Relaxed structures from a DFT study of the reaction CH3* → CH2* + H* on Al/Sc-terminated Al3Sc(111) precovered with 8.6 CH3 per nm²

They can include metastable forms and reference structures, such as a clean host or a free molecule. Learned potentials proposed many of the starting structures, and made any amorphous part.

A slab (Al48C10H30Sc16), relaxed in rev-vdW-DF2 with the first 32 atoms held:
104
Lattice="11.5808 0 0 -5.7904 10.0292 0 0 0 22.5" pbc="T T F"
Sc 0 0 6
Al 2.895 0 6
Sc 5.79 0 6
Al 8.686 0 6
Al -1.448 2.507 6
Al 1.448 2.507 6
Al 4.343 2.507 6
Al 7.238 2.507 6
Sc -2.895 5.015 6
Al 0 5.015 6
Sc 2.895 5.015 6
Al 5.79 5.015 6
Al -4.343 7.522 6
Al -1.448 7.522 6
Al 1.448 7.522 6
Al 4.343 7.522 6
Al 1.448 0.836 8.364
Al 4.343 0.836 8.364
Al 7.238 0.836 8.364
Al 10.133 0.836 8.364
Sc 0 3.343 8.364
Al 2.895 3.343 8.364
Sc 5.79 3.343 8.364
Al 8.686 3.343 8.364
Al -1.448 5.85 8.364
Al 1.448 5.85 8.364
Al 4.343 5.85 8.364
Al 7.238 5.85 8.364
Sc -2.895 8.358 8.364
Al 0 8.358 8.364
Sc 2.895 8.358 8.364
Al 5.79 8.358 8.364
Al 7.272 4.193 10.633
Al 5.746 1.641 10.729
Al -0.024 1.664 10.708
Sc 8.695 1.695 10.744
Al -1.437 4.186 10.712
Al -2.892 6.674 10.746
Sc 0.029 6.735 10.696
Al 2.899 6.666 10.747
Al -4.34 9.2 10.722
Al 4.364 9.2 10.749
Sc 2.853 1.668 10.797
Al 1.467 4.192 10.758
Al 4.339 4.19 10.778
Sc 5.8 6.669 10.791
Al -1.427 9.184 10.755
Al 1.465 9.245 10.756
Al 7.14 2.631 12.825
Al -0.1 5.022 12.88
Al 1.559 7.483 13.05
Al 8.616 0.078 13.127
Al 4.371 2.389 13.086
Sc 8.679 4.946 13.093
Al -4.232 7.373 13.063
Al -1.383 7.53 13.118
Al 4.379 7.646 13.05
Al -3.03 9.941 13.052
Sc -5.783 10.023 13.121
Al 1.333 2.652 13.161
Al 5.694 4.905 13.152
Sc 2.887 5.012 13.228
Sc -0.009 10.014 13.202
Al -1.436 2.521 13.281
C 1.794 0.114 14.94
C 4.903 8.434 14.95
C 7.802 0.269 15.035
C 4.885 1.68 15.001
C 7.798 6.495 14.951
C 1.801 6.747 14.996
C 1.692 3.347 15.102
C 9.511 3.35 15.125
C 4.826 4.97 15.072
C -1.047 8.157 15.085
H 0.887 0.721 15.157
H -2.849 5.93 15.158
H 4.903 9.516 15.202
H 8.51 3.795 15.294
H 2.695 6.205 15.348
H 4.824 0.636 15.355
H 2.587 0.701 15.421
H 7.893 1.306 15.385
H 5.81 2.116 15.404
H 1.901 4.391 15.373
H 3.885 4.48 15.371
H 0.919 6.246 15.419
H -0.148 8.692 15.423
H 1.019 9.968 15.381
H 4.061 2.168 15.542
H 0.673 3.192 15.496
H 5.585 4.323 15.544
H 6.986 5.976 15.474
H -3.593 7.42 15.515
H 1.889 7.718 15.512
H 5.762 7.979 15.462
H 4.004 8.07 15.471
H -1.914 8.653 15.538
H -4.091 9.217 15.522
H -1.319 4.009 15.587
H 4.868 5.94 15.584
H -0.951 7.173 15.571
H 2.705 9.689 15.637
H 9.484 2.431 15.732
H 2.36 2.728 15.715
